DFT results

NbWTe4 (Pmn21) was studied in PBEsol, where its average DOS within approximately ±0.4 eV of the Fermi level equals 0.377 states/eV per atom. Within r²SCAN, a neutral Al vacancy (10-fold site) in ThPd4Al8 (C2/m) (26-atom cell) is found to have an average DOS within approximately ±0.4 eV of the Fermi level of 0.336 states/eV per atom. Within PBEsol, Zr$_{\mathrm{Ti}}$ in orthorhombic TiGeSi (Fdd2) (12.5% Zr-doped) is found to have an average DOS within approximately ±0.4 eV of the Fermi level of 0.354 states/eV per atom. Neutral Bi$_{\mathrm{W}}$ in tetragonal WAlBi (I4mm) (supercell of 27 atoms) was studied in PBE, where its average DOS within approximately ±0.4 eV of the Fermi level equals 0.384 states/eV per atom. Neutral H$_{\mathrm{i}}$ in cubic Hf (Fm$\bar{3}$m) (supercell of 27 atoms) was studied in PBEsol, where its average DOS within approximately ±0.4 eV of the Fermi level equals 1.354 states/eV per atom. Within r²SCAN, tetragonal Ru$_{2}$CoCuAl$_{8}$ (P4/mmm) is found to have an average DOS within approximately ±0.4 eV of the Fermi level of 0.325 states/eV per atom. Within PBEsol, Zn substituting for Ag (site 3 of 3) in Ag3Sb (Pmm2) (1 in 24) is found to have an average DOS within approximately ±0.4 eV of the Fermi level of 0.259 states/eV per atom. Within r²SCAN, trigonal ordered Zr$_{0.25}$Ti$_{0.75}$Re$_{2}$ (P3m1) is found to have an average DOS within approximately ±0.4 eV of the Fermi level of 0.990 states/eV per atom and an alloy formation enthalpy from the P63/mmc parent compounds ZrRe$_{2}$ and TiRe$_{2}$ of 4.172 meV atom⁻¹. Within r²SCAN, Pb substituting for Sn in SnP (P-3m1) (1 in 18) is found to have an average DOS within approximately ±0.4 eV of the Fermi level of 0.165 states/eV per atom. monoclinic NbAsP (Cm) was studied in PBE, where its average DOS within approximately ±0.4 eV of the Fermi level equals 0.161 states/eV per atom. Within PBEsol, Ni$_{\mathrm{Si}}$ in tetragonal Ta$_{2}$Si (I4/mcm) (1 out of 8) is found to have an average DOS within approximately ±0.4 eV of the Fermi level of 0.574 states/eV per atom. Neutral V$_{\mathrm{Ta}}$ in orthorhombic AgTaS$_{3}$ (Cmcm) (supercell of 30 atoms) was studied in r²SCAN, where its average DOS within approximately ±0.4 eV of the Fermi level equals 0.310 states/eV per atom.